Calculated properties

Ba₂La₂NiTe₂O₁₂ in R3̄, no. 148; r²SCAN+U; formation energy: -2.5 eV/atom